In2Pt3 (space group P63/mmc), aluminum substituting for indium (Al_{In}) (site 1 of 3), 1 in 16 | r2SCAN | unit-cell edge length a: 5.607 Å | lattice constant c: 13.75 Å | average nearest-neighbor distance at the 6-coordinate dopant site: 2.607 Å | relative change in volume per atom: -0.782 %